DFT results

Task: estimate the r2SCAN result for Sc2O2Se (space group P63/mmc).
Answer: bandgap pressure coefficient αP 8.9 meV/GPa, calculated bandgap volume deformation potential αV -1.24 eV, calculated change in the smallest direct energy gap per unit volumetric strain -1.48 eV and K 138 GPa